Calculations on the band of the O-H stretch of OH bonded to two Hf (the lower in wavenumber of 2 such; one mode per cell) at the reacting site before the step O-H* + O-HfCl3* → (O)2HfCl2* + HCl (earlier: HfCl4 binds at O-H and loses Cl as HCl) on a-HfO<sub>2</sub> terminated by OH at an areal density of 6.7 nm⁻² (simulation cell of 1.2 nm²) with rev-vdW-DF2 (remark: one small patch, and a learned potential made the glass) yield an average bond length for the stretching mode of 0.976 Å.
Calculations on a Si dangling bond (backed by one Ge, one O and one Si) near the interface of HfO2/SiO2 on Si0.5Ge0.5(001) strained to Si (0.7 Å into the Si0.5Ge0.5 from interface 1, the upper (001) face of Si0.5Ge0.5 against SiO2, total charge 0, reaction: Si• + HCl → Si-Cl + H) with RPBE (remark: one path at one site in one model; not checked against measurements) yield a ΔE<sub>rxn</sub> (separated reactants → separated products) of 1.31 eV.